Calculated properties

Compound; Space group; Case; Functional; Remark; Result; measured
PdPtNi2Si4; Pm; -; r2SCAN meta-GGA; -; "polycrystalline shear wave velocity 3.153 km s⁻¹; Debye temperature derived from elastic moduli 441.1 K"; -
Ti4RhAg(110) surface; P4/mmm; 4.2 Å thick film; DFT (PBEsol); -; surface energy 2.1 J/m²; -
GaN; P-6m2; -; DD-r2SCANH; -; computed bandgap 2.9 eV; GaN (2H, P63mc): band gap 3.39 eV (direct)
Cd4HgSeTe4; Imm2; -; MS1; -; computed bandgap 0.4 eV; -
Cr3C2; Cmcm; Cu(Cr) center (site 1 of 2), substitution level 1/18; BEEF-vdW; -; DOS near EF (about ±0.4 eV) 0.770 states/eV per atom; -
PbAl2SnO6; Amm2; -; DFT (PBEsol); -; average volume per atom 11 Å³ per atom; -
ordered In0.5Al0.5P0.5Sb0.5; Cm; -; DFT (PBEsol); -; formation energy -0.2 eV per atom; -
ordered PtS0.4Se0.6Te; P3m1; Se(Pt) (q = 0) center (site 2 of 5), 60-site supercell, all Δμ = 0 relative to the elemental phases; HSE06+D3(BJ); doubtful: it includes the strain energy of another functional's geometry; formation enthalpy 1.8 eV; -
CoGa2Al6(10-10) surface; P-62m; 11.8 Å thick film; HSE03; -; computed bandgap 0.0 eV; -
La4Bi3Te; I4/mmm; -; HSE06 hybrid DFT; -; DOS near EF (about ±0.4 eV) 0.267 states/eV per atom; -
Sr2GeSe4; Ama2; I substituting for Se (3-fold site), 1 in 16; r2SCAN+rVV10; -; "total spin moment ms of the cell 1 Bohr magnetons; largest on-site spin moment 0.225 Bohr magnetons"; -
InGaS2Se; Cmc21; 2D sheet, 2-layer stack; HSE06+D3; -; EA 4.3 eV; -
Ca3MgPd8; R3m; Ti(Ca) center (next to 3 Ca, 1 Mg and 12 Pd), substitution level 1/12; DFT (PBEsol); -; "DOS near EF (about ±0.4 eV) 0.641 states/eV per atom; spin polarization near the Fermi level 1.82 %; total spin moment ms of the cell 0.661 Bohr magnetons; largest on-site spin moment 0.385 Bohr magnetons"; -
PtNi3; P63/mmc; Co(Ni) center, substitution level 1/18; HSE06 hybrid DFT; doubtful: the cells may be in different spin or electronic states, so their differences needn't come from the stated change; "DOS near EF (about ±0.4 eV) 0.317 states/eV per atom; spin polarization near the Fermi level -42.76 %; total spin moment ms of the cell 20.48 Bohr magnetons; largest on-site spin moment 2.347 Bohr magnetons"; -
Ca2ScO3(001) surface; Immm; 9.9 Å thick film; MS0; -; DOS near EF (about ±0.2 eV) 0.258 states/eV per atom; -
ordered Hf0.5Zr0.5V2; F-43m; neutral vanadium-on-zirconium antisite, 24-atom supercell; r2SCAN meta-GGA; -; "mean radial shift ⟨Δr⟩ of the defect's first neighbours (negative if inward) -0.091 Å; maximum host-atom displacement Δr_max 0.117 Å"; -
NaLuSe2(11-20) surface; R-3m; 6.0 Å thick film; HSE06 hybrid DFT; -; computed bandgap 2.3 eV; -
RbK2I3; P-3m1; -; r2SCAN meta-GGA; -; computed direct gap Eg,dir 4.517 eV; -
ordered Sn0.2Ge0.6Si0.2; P1; Sn(Ge) (q = 0) center (next to 1 Si and 3 Sn), 30-atom supercell; DFT (PBEsol); -; DOS near EF (about ±0.4 eV) 0.096 states/eV per atom; -
MnSeF; P3m1; 2D sheet, 2-layer stack; r2SCAN meta-GGA; -; total magnetic moment per atom 1.3 μ_B/atom; -
ZrTi2VN4; F222; Va(V) (q = 0) center, 32-atom supercell; AM05; -; "DOS near EF (about ±0.4 eV) 0.463 states/eV per atom; spin polarization near the Fermi level -3.06 %; total spin moment ms of the cell 0.573 Bohr magnetons; largest on-site spin moment 1.196 Bohr magnetons"; -
ordered In0.2Ga0.8As0.8Sb0.2; Imm2; Se(Sb) center, substitution level 1/5; r2SCAN meta-GGA; -; "lattice parameter a 4.134 Å; unit-cell edge length b 4.119 Å; c lattice constant 29.40 Å; mean dopant–neighbour distance over the 4 closest atoms 2.578 Å; change in average atomic volume 0.033 %"; -
CdHgAsBr; Pmma; 2D sheet, 2-layer stack; DFT-LDA; -; E_vac − E_VBM 5.7 eV; -
Ca3InO; Pm-3m; Na substituting for Ca, 4.17% Na; r2SCAN meta-GGA; -; "lattice parameter a 4.861 Å; change in average atomic volume -0.172 %"; -
ZrTa4C3; P63/mmc; Ge(C) center (site 1 of 2), doped with 16.7% germanium; HSE06 hybrid DFT; -; DOS near EF (about ±0.4 eV) 0.433 states/eV per atom; -
La2OSe2(100) surface; Cmc21; 4.2 Å thick film; HISS+SOC; doubtful: it includes the strain energy of another functional's geometry; surface energy 0.6 J/m²; -
Mg2Ru2Sn; P4/mbm; (100) surface, 9.9 Å film; r2SCAN+SOC; -; computed bandgap 0.0 eV; -
fluorite-type PtIn2; -; Cr(In) center, substitution level 1/16; TM; doubtful: it includes the strain energy of another functional's geometry; substitution energy 2.8 eV; -
PdNb2S6; C2/m; Ti(Nb) center, substitution level 1/6; rVV10; -; substitution energy -0.1 eV; -
Mn3Co(110) surface; P4/mmm; 7.9 Å thick film; DFT (PBEsol); doubtful; total magnetic moment per atom 1.3 μ_B/atom; -
Mn2Pd7Sn3; I4/mmm; v(Pd) (q = 0) center (next to 8 Pd and 6 Sn), 24-atom supercell; r2SCAN meta-GGA; -; "DOS near EF (about ±0.4 eV) 0.416 states/eV per atom; spin polarization near the Fermi level -8.32 %; total spin moment ms of the cell 17.74 Bohr magnetons; largest on-site spin moment 4.305 Bohr magnetons"; -
TaN; I41md; v(N) (q = 0) center, 36-atom supercell; DD-RSH-CAM; -; total spin moment ms of the cell 1 Bohr magnetons; -